HfZrO4 (Pc), Pt on Hf's site, an ordered alloy, in its lowest form at each charge
functional: DD-r²SCAN
remark: not checked against measurements
ε(0/1-) − Ev: 3.12 eV
pressure coefficient of the (0/-1) transition level relative to the valence band maximum: 0 meV/GPa
d(EC − ET)/dp, 0/-1 level: 13 meV/GPa

beta-Si3N4 (P63/m), Hg on Si's site, net spin 2 μB at charge 0 and 1 μB at charge -1
functional: DD-r²SCAN
ε(0/1-) − Ev: 1.42 eV
Ec − ε(0/1-): 5.53 eV

isolated chlorine adatom on an unsupported 2H-MoTe₂ monolayer
functional: rev-vdW-DF2
remark: such values missed their lab check
ε(1+/0) − Ev: 0.11 eV
Ec − ε(1+/0): 1.00 eV
vacuum-aligned ε(+1/0): -4.97 eV
ε(0/1-) − Ev: 0.34 eV
Ec − ε(0/1-): 0.77 eV
vacuum-aligned ε(0/-1): -4.74 eV

4H-SiC, Cᵢ–Hᵢ pair, most stable configuration of each charge state
functional: DD-r²SCAN
remark: not checked against measurements
ε(0/1-) − Ev: 2.83 eV
pressure coefficient of the (0/-1) transition level relative to the valence band maximum: -5 meV/GPa
d(EC − ET)/dp, 0/-1 level: 8 meV/GPa